First-principles data

ordered BiSbTe1.5Se1.5, nanosheet by WC (remark: doubtful: it includes the strain energy of another functional's geometry) => E_mix (reference: BiSbTe3 and BiSbSe3 sheets of the same type) 16.01 meV/atom